Computed values

We ran LDA on tetragonal Ba$_2$Rh$_3$IrSn$_4$ (P$\bar{4}$m2, #115) and found that its density of states within about 0.4 eV of the Fermi level is 0.639 states/eV per atom.
When a neutral hafnium-site vacancy (VHf) in rhombohedral Hf$_2$Zr$_5$C$_7$ (R$\bar{3}$m, #166) (supercell of 42 atoms) is calculated with mBEEF, the density of states within about 0.4 eV of the Fermi level is 0.256 states/eV per atom.
We ran PBEsol on a neutral platinum interstitial ($\mathrm{Pt_{i}}$) in tetragonal SrScPt$_2$Zn (I$\bar{4}$m2, #119) (25-site supercell, all Δμ = 0 relative to the elemental phases) and found that its formation energy is 0.99 eV.
We ran r2SCAN on the tetragonal Ba$_3$SrCa$_2$(110) surface (P4/mmm, #123) (13.2-Å-thick slab) and found that its density of states within about 0.2 eV of the Fermi level is 1.598 states/eV per atom.
When orthorhombic TiIrGe (Pnma, #62) is calculated with r²SCAN+SOC, the density of states within about 0.4 eV of the Fermi level is 0.646 states/eV per atom.
We ran HSE06 on Na3Ba2CaSb2Bi (Amm2) and found that its computed band gap is 1.39 eV.
We ran r2SCAN on the trigonal GaSiO$_3$(11$\bar{2}$0) surface (P$\bar{3}$1m, #162) (9.4-Å-thick slab) and found that its electron affinity is 3.77 eV.
We ran OFR2 on Pd substituting for Sb in SnSb2Te4 (R-3m) (1 in 8) and found that its computed gap between filled and empty levels is 0.000 eV.